Calculated properties

Calculations on the band of the symmetric Al-C stretch of CH3 bonded to Al (one mode per cell) at the reacting site after the step Hf-O-H* + AlMe3 → Hf-O-AlMe2* + CH4 (earlier: HfCl4 binds at O-H and loses Cl as HCl, then H2O replaces the grafted group's Cl with OH, releasing HCl (three times)) on hydroxylated (101) face of α-cristobalite SiO2 with 4.9 OH nm⁻² present as single silanols (1.6 nm² surface cell) with r2SCAN+rVV10 (remark: the product may have lower forms) yield an average length of the stretching bonds of 1.964 Å, a Cartesian interatomic force constant along the bond of 11.6 eV/Å² and a relative contribution of the named vibration to the band of 73 %. With r2SCAN+rVV10, we obtain for the band of the O-H stretch of weakly hydrogen-bonded OH bonded to Ga (one mode per cell) at the reacting site before the step O-H* + O-ZnEt* → (O)2Zn* + C2H6 (earlier: ZnEt2 binds at O-H and loses Et as C2H6) on amorphous InGaZnO4 with 6.9 OH per nm² (1.2 nm² cell) (remark: one small patch, and a learned potential made the glass) an average length of the stretching bonds of 0.969 Å, a Cartesian interatomic force constant along the bond of 47.2 eV/Å² and a H···O H-bond distance of 2.29 Å. Calculations on the band of the W-F stretch of F bonded to Mo and W (2 modes per cell) at the reacting site before the step WF5* → WF4* + F* (earlier: WF6 dissociates at its bond to F) on clean (110) surface of molybdenum (1.1 nm² surface cell) with r2SCAN+rVV10 yield an average length of the stretching bonds of 1.977 Å and a Cartesian interatomic force constant along the bond of 12.8 eV/Å². Calculations on the band of the C-C stretch of CH3 bonded to C (mixed with the rock of CH3 bonded to C; bend of CH bonded to two C and Ru; the lower in wavenumber of 2 such; one mode per cell) at the reacting site after the step Si-H* + Ru(EtCp)(dmpd) → Si-Ru(EtCp)* + Hdmpd (dmpd = 2,4-dimethylpentadienyl) on dimerized Si(100) slab (2×1 reconstruction, one terminal H per dimer atom) (1.2 nm² surface cell) with rev-vdW-DF2 (remark: the product may have lower forms) yield an average length of the stretching bonds of 1.527 Å.